Calculated properties

| compound | space group | method | result |
|---|---|---|---|
| Cd2ZnTe3 | Cc | r2SCAN+rVV10 | effective hole mass along a direction tilted 10° from the normal to the a–b plane 0.51 m₀; hole effective mass at 10° from the a axis 0.57 m₀; mh* (∥ b) 0.61 m₀ |
| BaNbO2(AsO4) | P2_1/c | r²SCAN | mh* (∥ b) 1.3 m₀; hole effective mass at 2° from the a axis 5.0 m₀ |